K₂PtBr₄ (potassium tetrabromoplatinate(II)) (P4/mmm, no. 123) by r2SCAN -> ΔHf -1.30 eV per atom [expt.: formation enthalpy = -915 kJ/mol (298 K)]
quadruple perovskite LaCu₃Mn₄O₁₂ by PBE -> D_calc 6.21 g/cm^3, E_compound − E_competing phases 22 meV atom⁻¹, cohesive energy Ec 4.98 eV per atom, Fermi-level density of states 0.27 per eV per atom
As5 Cs2 K3 Zn5 (P6̄m2, no. 187) by r²SCAN+rVV10 -> calculated E_gap 0.80 eV
Ca2 Mn3 O8 (C2/m, no. 12) by r²SCAN+rVV10 -> calculated lowest direct bandgap 2.18 eV
Pb1 Sr1 (Cmcm, no. 63) by r2SCAN -> D_calc 6.70 g/cm^3, E_compound − E_competing phases -63 meV atom⁻¹, cohesive energy Ec 3.03 eV per atom, Fermi-level density of states 0.34 per eV per atom
HgAuI3 (I-42d), no spin by r²SCAN+rVV10 -> D_calc 6.77 g/cm^3, cohesive energy Ec 1.96 eV per atom
Cr2GeAs (P21) by PBE -> calculated E_gap 0.00 eV
Ge1 Ni1 Y1 (Pnma, no. 62) by r2SCAN -> ΔHf -0.83 eV per atom
BeCr₂O₄ (beryllium chromite) (Pnma, no. 62) by r²SCAN+U -> max. atomic moment 2.46 Bohr magnetons, μ_0M_s 0.00 T, energy by which FM order is favored over the best competing order -13 meV per magnetic atom [expt.: ordered moment = 2.8 μB (olivine, for Cr, Cr II site, neutron diffraction)]
NaB(OH)₄ (sodium tetrahydroxyborate) (P2₁2₁2₁, no. 19) by an optimally tuned hybrid (PBE-based) -> offset of the lowest direct gap above the band gap, calculated with the optimally tuned hybrid 0.00 eV, tuned fraction of short-range exact exchange 40.7 %, spread of the Wannier function used for tuning 0.81 Å²
SbSeI (antimony selenoiodide) (P3m1, no. 156) by derived from diffusion Monte Carlo on cohesion (with LDA's fixed nodes, against r²SCAN+rVV10) -> reduction in cohesive energy by diffusion Monte Carlo 0.24 eV per atom
F11 Fe2 Tl7 (Imm2, no. 44) by r²SCAN+U -> max. atomic moment 3.42 Bohr magnetons, μ_0M_s 0.00 T, energy by which FM order is favored over the best competing order -24 meV per magnetic atom